## CdMgSe2 (Pna2_1), temperature: 300, bands: hse06, carriers: holes, doping: 19
AMSET without the carriers' screening of phonons (r2SCAN's bands fitted to HSE06's, with spin-orbit coupling) results
AMSET-predicted Seebeck coefficient α at n_h = 10¹⁹ cm⁻³ and T = 300 K: 348 μV K⁻¹
p-type PF_max (AMSET, 300 K): 3.7 μW/(cm K²)
maximum p-type power factor along the best axis at 300 K from AMSET: 3.8 μW/(cm K²)
AMSET p-type PF_best/PF_worst at 300 K and the optimal doping for the best axis: 1.1
peak p-type ZT at 300 K with an assumed lattice thermal conductivity: 0.10

## Ag2GaAlO4 (P-3m1), temperature: 300, bands: hse06, carriers: holes, doping: 19
AMSET (r2SCAN's bands fitted to HSE06's, with spin-orbit coupling) results
AMSET-predicted Seebeck coefficient α at n_h = 10¹⁹ cm⁻³ and T = 300 K: 542 μV K⁻¹
p-type PF_max (AMSET, 300 K): 71.6 μW/(cm K²)
maximum p-type power factor along the best axis at 300 K from AMSET: 86.8 μW/(cm K²)
AMSET p-type PF_best/PF_worst at 300 K and the optimal doping for the best axis: 2.1
peak p-type ZT at 300 K with an assumed lattice thermal conductivity: 1.04

## Ga4Se3 (Pnnm), temperature: 300, bands: hse06, carriers: holes, doping: 19
AMSET without the carriers' screening of phonons (r2SCAN's bands fitted to HSE06's, with spin-orbit coupling) results
AMSET-predicted Seebeck coefficient α at n_h = 10¹⁹ cm⁻³ and T = 300 K: 209 μV K⁻¹
p-type PF_max (AMSET, 300 K): 3.6 μW/(cm K²)
maximum p-type power factor along the best axis at 300 K from AMSET: 6.3 μW/(cm K²)
AMSET p-type PF_best/PF_worst at 300 K and the optimal doping for the best axis: 2.9
peak p-type ZT at 300 K with an assumed lattice thermal conductivity: 0.10

## CdBeSe2 (I-42d), temperature: 300, bands: hse06, carriers: holes, doping: 19
AMSET without the carriers' screening of phonons (r2SCAN's bands fitted to HSE06's, with spin-orbit coupling) results
AMSET-predicted Seebeck coefficient α at n_h = 10¹⁹ cm⁻³ and T = 300 K: 270 μV K⁻¹
p-type PF_max (AMSET, 300 K): 5.4 μW/(cm K²)
maximum p-type power factor along the best axis at 300 K from AMSET: 5.7 μW/(cm K²)
AMSET p-type PF_best/PF_worst at 300 K and the optimal doping for the best axis: 1.2
peak p-type ZT at 300 K with an assumed lattice thermal conductivity: 0.13

## TeSe2 (C2)
AMSET without the carriers' screening of phonons (r2SCAN's bands fitted to HSE06's, with spin-orbit coupling) results
AMSET-predicted Seebeck coefficient α at n_h = 10¹⁹ cm⁻³ and T = 300 K: 307 μV K⁻¹
inverse hole lifetime due to polar phonons in the impurity-free crystal at 300 K: 21.5 per ps